Simulation summary

According to LDA on r2SCAN+rVV10 geometries, a shorted FeCAP made of (111)-oriented Pca21 Hf0.5Zr0.5O2 and Ru(0001) electrodes (6 cation planes thick, ordered alloy, hcp Ru strained to fit the film, abrupt single-domain model, polarization counted from cubic fluorite, with 1 O added for each outermost cation at its top interface, at the top electrode) (remark: the same calculation in r2SCAN+rVV10 missed its lab check; includes any change in the interface's bonding) has a ferroelectric modulation of the electron barrier height (polarisation away from minus towards the electrode) of -0.02 eV.

At the RPBE//r2SCAN+rVV10 level, the reaction MoF6 → MoF5* + F* on bare Pt(111) (1.07 nm² cell) (remark: r2SCAN+rVV10 missed its lab check on barriers; a higher saddle may lie on the way; a structure isn't fully relaxed; its electronic state is in doubt) shows an activation energy from the adsorbed state of 1.57 eV.

According to r2SCAN+rVV10, a free-standing (0001) film of 4 cation layers cut from wurtzite (P63mc) GaN (2×2 cell, with 1 × (N³⁻ added on the positive face and N³⁻ taken off on the negative face) per 35 Å² cell) (remark: not checked against measurements; unsure, as the film's gap is nearly or fully closed in r2SCAN+rVV10; rough, as the bare film leaves this phase) has an energy change ΔE on adding charges to the faces of the bare film, per pair (negative if exothermic) of 1.489 eV.

According to r2SCAN on HSE06 geometries, Cr_Si in 4H-SiC (P63mc, #186) (4H polytype, charge -1, spin 3/2, on the quasi-cubic site of Si, about Cs symmetry, nucleus: Cr with 4 C at 2.00 to 2.03 Å, part of the defect and with the most spin) has a N↑ − N↓ in the atom's Voronoi cell of 2.706 electrons.